Calculated properties

Q: What does HSE06 on r²SCAN geometries give for an O atom (neighbours Ga at 1.91 Å (which has 4 O), Ga at 1.93 Å (4 O), Zn at 2.07 Å (4 O), Zn at 2.24 Å (4 O); 2.84 Å from the defect) at an O vacancy (charge +1; the missing O was bonded to 1 Ga and 3 Zn; nearest metals Zn at 1.6 Å, Zn at 1.7 Å, Zn at 2.4 Å, Ga at 3.1 Å and Ga at 3.3 Å) in amorphous Ga-Zn-O with Ga:Zn = 1:1 (remark: not checked against measurements; a learned potential made the glass; this form is never the stable one in HSE06)?
A: The ¹⁷O Fermi contact term is -34.4 MHz, the principal value of A(¹⁷O) with the smallest magnitude is -28.6 MHz, the intermediate-magnitude principal component of the oxygen-17 hyperfine interaction is -28.7 MHz and the largest-magnitude ¹⁷O A-tensor principal component is -45.8 MHz.